Calculated properties

HSE06 hybrid DFT run on Ni2CrIn3O6 (space group C2/m) finished: theoretical E_gap = 0.00 eV